Computed values

Calculations on a (010)-oriented slab of Ti₅TaCo₆ (~12 Å slab cut parallel to the {110} planes of the cubic parent structure) with MS-B86bl (remark: doubtful) yield a net moment of 0.3 μB/atom.

Calculations on the (110) facet of V₄Fe₅Al (P4/mmm) (4.0 Å thick film) with r²SCAN+rVV10 (remark: doubtful) yield a net moment of 0.3 μB/atom.

With HSE06 hybrid DFT, we obtain for the (100) facet of V₂MoO₆ (P4₂/mnm) (7.0 Å thick film) (remark: doubtful) a net moment of 0.3 μB/atom.

With TASK, we obtain for CeIr₂Sn₂ (P4/nmm) a net moment of 0.2 μB/atom.

Calculations on the (112̄0) facet of NaLiCuF₆ (P312) (7.5 Å thick film) with HSE06 hybrid DFT yield a net moment of 0.2 μB/atom.

Calculations on the (001) facet of FeAs₄ (C2/m) (4.6 Å thick film) with PBEsol+SOC yield a net moment of 0.2 μB/atom.

With r2SCAN meta-GGA, we obtain for the (001) surface of FeNi3P2 (C2/c) (10.3 Å film) (remark: doubtful) a net moment of 0.1 μB/atom.

With DFT-LDA, we obtain for PuZn₂ (Fd3̄m) a net moment of 1.8 μB/atom.

With BEEF-vdW, we obtain for the (101) surface of Sc5CoAg4 (P4/mmm) (9.6 Å film) a net moment of 0.0 μB/atom.

Calculations on the (112̄0) facet of RuRh₃Co₂ (P3m1) (6.6 Å thick film) with HSE06 hybrid DFT yield a net moment of 1.5 μB/atom.

Calculations on the (112̄0) facet of Co₃Zn (R3̄m) (5.0 Å thick film) with r2SCAN meta-GGA yield a net moment of 1.4 μB/atom.

Calculations on the (112̄0) facet of MnCuGa (P6̄m2) (8.1 Å thick film) with HSE06 hybrid DFT yield a net moment of 1.3 μB/atom.

With r2SCAN meta-GGA, we obtain for a (100)-oriented slab of HfWTi₂O₈ (t_film ≈ 10 Å, surface ∥ parent {100}_tet, Se replacing the outermost O) a net moment of 0.2 μB/atom.

With DFT-LDA, we obtain for a 2D sheet of MnNi₂S₆ (C2/m) (N = 2 layers) a net moment of 0.3 μB/atom.

With N12, we obtain for FeCo₄Ga₅ (P4/mmm) a net moment of 0.0 μB/atom.

Calculations on the (112̄0) facet of RhCo₃Ni₂ (P3m1) (6.3 Å thick film) with r2SCAN meta-GGA yield a net moment of 1.4 μB/atom.